Calculated properties

Zn4Cu15Si (P4/mmm, #123) by r2SCAN => plasma frequency 7.45 eV, rms Fermi velocity 9.43 ×10⁵ m/s, resistivity times mean free path 8.64 ×10⁻¹⁶ Ω m², lowest plasma frequency 7.13 eV, highest plasma frequency 7.61 eV, resistivity times mean free path along best axis 8.23 ×10⁻¹⁶ Ω m²
Pd2MnTe6 (C2/m, #12) by r2SCAN+rVV10 => plasma frequency 3.13 eV, rms Fermi velocity 5.07 ×10⁵ m/s, resistivity times mean free path 27.1 ×10⁻¹⁶ Ω m², lowest plasma frequency 2.70 eV, highest plasma frequency 3.33 eV, resistivity times mean free path along best axis 24.2 ×10⁻¹⁶ Ω m²
Ni4La3Sb4 (Immm, #71) by r2SCAN => plasma frequency 2.26 eV, rms Fermi velocity 3.20 ×10⁵ m/s, resistivity times mean free path 33.0 ×10⁻¹⁶ Ω m², lowest plasma frequency 1.26 eV, highest plasma frequency 2.65 eV, resistivity times mean free path along best axis 24.6 ×10⁻¹⁶ Ω m²
MnAu3Ga (Cmcm) by r2SCAN => plasma frequency 5.30 eV, rms Fermi velocity 8.94 ×10⁵ m/s, resistivity times mean free path 16.3 ×10⁻¹⁶ Ω m², lowest plasma frequency 2.79 eV, highest plasma frequency 6.21 eV, resistivity times mean free path along best axis 11.7 ×10⁻¹⁶ Ω m²
Y2Ni4CuAs3 (P-4m2) by r2SCAN => plasma frequency 3.63 eV, rms Fermi velocity 4.01 ×10⁵ m/s, resistivity times mean free path 16.0 ×10⁻¹⁶ Ω m², lowest plasma frequency 2.50 eV, highest plasma frequency 4.07 eV, resistivity times mean free path along best axis 12.7 ×10⁻¹⁶ Ω m²
Al4AgLaGe2 (R-3m, #166) by r2SCAN => plasma frequency 3.58 eV, rms Fermi velocity 7.12 ×10⁵ m/s, resistivity times mean free path 28.1 ×10⁻¹⁶ Ω m², lowest plasma frequency 1.82 eV, highest plasma frequency 4.19 eV, resistivity times mean free path along best axis 20.7 ×10⁻¹⁶ Ω m²
CuZr3Sc3Te2 (P-62m, #189) by r2SCAN => plasma frequency 2.52 eV, rms Fermi velocity 2.38 ×10⁵ m/s, resistivity times mean free path 20.2 ×10⁻¹⁶ Ω m², lowest plasma frequency 1.90 eV, highest plasma frequency 3.44 eV, resistivity times mean free path along best axis 11.0 ×10⁻¹⁶ Ω m²
In4Ca9N (I4/m, #87) by r2SCAN => plasma frequency 2.18 eV, rms Fermi velocity 2.59 ×10⁵ m/s, resistivity times mean free path 28.9 ×10⁻¹⁶ Ω m², lowest plasma frequency 2.07 eV, highest plasma frequency 2.40 eV, resistivity times mean free path along best axis 26.8 ×10⁻¹⁶ Ω m²
AuPt2Ba (R-3m, #166) by r2SCAN => plasma frequency 6.17 eV, rms Fermi velocity 9.32 ×10⁵ m/s, resistivity times mean free path 12.3 ×10⁻¹⁶ Ω m², lowest plasma frequency 2.19 eV, highest plasma frequency 7.40 eV, resistivity times mean free path along best axis 8.66 ×10⁻¹⁶ Ω m²
VWRu (P4/nmm) by r2SCAN => plasma frequency 4.57 eV, rms Fermi velocity 4.43 ×10⁵ m/s, resistivity times mean free path 11.5 ×10⁻¹⁶ Ω m², lowest plasma frequency 4.09 eV, highest plasma frequency 4.79 eV, resistivity times mean free path along best axis 10.2 ×10⁻¹⁶ Ω m²
SrInGe (Pnma) by r2SCAN => plasma frequency 3.07 eV, rms Fermi velocity 6.05 ×10⁵ m/s, resistivity times mean free path 34.9 ×10⁻¹⁶ Ω m², lowest plasma frequency 1.90 eV, highest plasma frequency 4.03 eV, resistivity times mean free path along best axis 23.3 ×10⁻¹⁶ Ω m²
MnCuBi2S5 (Cmc2_1, #36) by r2SCAN => plasma frequency 0.86 eV, rms Fermi velocity 1.55 ×10⁵ m/s, resistivity times mean free path 109 ×10⁻¹⁶ Ω m², lowest plasma frequency 0.45 eV, highest plasma frequency 1.01 eV, resistivity times mean free path along best axis 78.5 ×10⁻¹⁶ Ω m²